Computed values

gaseous Ru(tBu-dad), name: (1,4-di-tert-butyl-1,4-diazabutadiene)ruthenium by r²SCAN-D4//ωB97X-D3(BJ) (remark: not checked against measurements; a ground state's spin is unsure) -> vertical ionization energy 5.38 eV, adiabatic ionization energy 5.27 eV, vertical electron affinity 0.43 eV, adiabatic electron affinity 0.56 eV
gaseous SiF3(OiPr), name: trifluoro(isopropoxy)silane by PBE0-D3(BJ)//ωB97X-D3(BJ) (remark: not checked against measurements) -> vertical ionization energy 11.22 eV, adiabatic ionization energy 10.26 eV
gaseous IrClBr3, name: tribromochloroiridium by B2GP-PLYP-D3(BJ)//ωB97X-D3(BJ) (remark: not checked against measurements; a ground state's spin is unsure) -> vertical ionization energy 8.83 eV, adiabatic ionization energy 8.61 eV, vertical electron affinity 3.34 eV, adiabatic electron affinity 4.22 eV
gaseous PtMe2(cod), name: (1,5-cyclooctadiene)dimethylplatinum by PBE0-D3(BJ)//ωB97X-D3(BJ) (remark: not checked against measurements) -> vertical ionization energy 7.72 eV, adiabatic ionization energy 7.51 eV
gaseous AlMe2(OH2), name: aquadimethylaluminium by ωB97M-V//ωB97X-D3(BJ) (remark: not checked against measurements) -> vertical ionization energy 5.91 eV, adiabatic ionization energy 4.79 eV, vertical electron affinity 0.28 eV, adiabatic electron affinity (the anion is in loosely held pieces) 0.87 eV, anion vertical detachment energy (the anion is in loosely held pieces) 1.62 eV
gaseous n-C6H14, name: hexane by PBE0-D3(BJ)//ωB97X-D3(BJ) -> vertical ionization energy 10.48 eV, adiabatic ionization energy 9.60 eV
gaseous ZnCl(OPh), name: chloro(phenoxo)zinc by PBE0-D3(BJ)//ωB97X-D3(BJ) (remark: not checked against measurements) -> vertical ionization energy 8.20 eV, adiabatic ionization energy 7.92 eV, vertical electron affinity 0.24 eV, adiabatic electron affinity 1.24 eV, anion vertical detachment energy 2.64 eV
gaseous AuCl(NH3), name: amminechlorogold by CCSD(T)//ωB97X-D3(BJ) (remark: not checked against measurements) -> vertical ionization energy 9.23 eV, adiabatic ionization energy 9.17 eV, vertical electron affinity 0.42 eV, adiabatic electron affinity (the anion is in loosely held pieces) 0.42 eV, anion vertical detachment energy (the anion is in loosely held pieces) 2.64 eV
gaseous NiCl2, name: nickel dichloride by r²SCAN-D4//ωB97X-D3(BJ) (remark: not checked against measurements) -> vertical ionization energy 10.76 eV, vertical electron affinity 2.64 eV, adiabatic electron affinity 2.64 eV, anion vertical detachment energy 2.81 eV
gaseous MnBr(CO), name: bromo(carbonyl)manganese by CCSD(T)//ωB97X-D3(BJ) (remark: not checked against measurements; spin-contaminated) -> vertical ionization energy 7.39 eV, adiabatic ionization energy 6.92 eV, vertical electron affinity 1.15 eV
gaseous Te(vinyl), name: vinyltellurium by r²SCAN-D4//ωB97X-D3(BJ) (remark: not checked against measurements) -> vertical ionization energy 8.20 eV, adiabatic ionization energy 8.18 eV, vertical electron affinity 1.84 eV, adiabatic electron affinity 1.91 eV, anion vertical detachment energy 1.90 eV
gaseous BMe2(OCH2CF3), name: dimethyl(2,2,2-trifluoroethoxy)borane by PBE0-D3(BJ)//ωB97X-D3(BJ) (remark: not checked against measurements) -> vertical ionization energy 10.59 eV, adiabatic ionization energy 9.74 eV
gaseous GaH2(NHtBu), name: (tert-butylamido)dihydridogallium by r²SCAN-D4//ωB97X-D3(BJ) (remark: this method's mean absolute error is over its lab check's limit) -> vertical ionization energy 8.46 eV
gaseous SiMe2F2, name: difluorodimethylsilane by ωB97M-V//ωB97X-D3(BJ) (remark: not checked against measurements) -> vertical ionization energy 11.35 eV, adiabatic ionization energy 10.55 eV
gaseous SiMe3(tBu), name: (tert-butyl)trimethylsilane by r²SCAN-D4//ωB97X-D3(BJ) (remark: not checked against measurements) -> vertical ionization energy 8.87 eV, adiabatic ionization energy 7.94 eV
gaseous POI2, name: diiodooxophosphorus by PBE0-D3(BJ)//ωB97X-D3(BJ) (remark: not checked against measurements) -> vertical ionization energy 9.00 eV, adiabatic ionization energy 8.28 eV, vertical electron affinity 2.88 eV, adiabatic electron affinity 3.65 eV, anion vertical detachment energy 3.93 eV
gaseous AsH2(OEt), name: ethoxyarsine by B2GP-PLYP-D3(BJ)//ωB97X-D3(BJ) (remark: not checked against measurements) -> vertical ionization energy 10.08 eV, adiabatic ionization energy 8.98 eV
gaseous SiMe3(iPr), name: isopropyltrimethylsilane by B2GP-PLYP-D3(BJ)//ωB97X-D3(BJ) (remark: not checked against measurements) -> vertical ionization energy 9.51 eV, adiabatic ionization energy 8.44 eV
gaseous C2F3I, name: trifluoroiodoethylene by PBE0-D3(BJ)//ωB97X-D3(BJ) -> vertical ionization energy 9.34 eV, adiabatic ionization energy 9.05 eV
gaseous Y(MeCp)3, name: tris(methylcyclopentadienyl)yttrium by B2GP-PLYP-D3(BJ)//ωB97X-D3(BJ) (remark: not checked against measurements) -> vertical ionization energy 6.82 eV, adiabatic ionization energy 6.82 eV
gaseous Al(iBu)Cl2, name: dichloro(isobutyl)aluminium by B2GP-PLYP-D3(BJ)//ωB97X-D3(BJ) -> vertical ionization energy 10.19 eV, adiabatic ionization energy 9.26 eV
gaseous CoCl2(OH2), name: aquadichlorocobalt by CCSD(T)//ωB97X-D3(BJ) (remark: not checked against measurements) -> vertical ionization energy 9.95 eV, adiabatic ionization energy 9.40 eV, vertical electron affinity 1.54 eV, adiabatic electron affinity (the anion is in loosely held pieces) 2.10 eV, anion vertical detachment energy (the anion is in loosely held pieces) 3.09 eV
gaseous BaMe2, name: dimethylbarium by B2GP-PLYP-D3(BJ)//ωB97X-D3(BJ) (remark: not checked against measurements) -> vertical ionization energy 6.78 eV, adiabatic ionization energy 6.19 eV, vertical electron affinity 0.49 eV, adiabatic electron affinity 0.57 eV, anion vertical detachment energy 0.57 eV
gaseous TiCl3(OSiMe3), name: trichloro(trimethylsiloxo)titanium by r²SCAN-D4//ωB97X-D3(BJ) (remark: not checked against measurements) -> vertical ionization energy 9.95 eV, adiabatic ionization energy 9.39 eV, vertical electron affinity 1.19 eV, adiabatic electron affinity 1.90 eV, anion vertical detachment energy 2.41 eV